Computed values

formula & functional & remark & Ru-C bond length in the transition state (breaking bond) [Å] & C-O bond length in the transition state (forming bond) [Å] & ν‡ (magnitude of the imaginary frequency, fixed slab) [cm-1] & net QTAIM charge on the adsorbate in the transition state [e] & ZPE correction to E$_{a}$,fwd [eV] \\
\hline
reaction Ru(C2H5)Cp(CO)2* + O* → Ru(C2H5)Cp(CO)* + CO2* on Ru(10-11) & rev-vdW-DF2 & the saddle is only one stage's, and another may be higher; the barrier may be far too high, as the path may not begin at the reactant's lowest pose; DFT didn't follow the whole path & 2.11 & 1.83 & 375 & -1.45 & 0.02 \\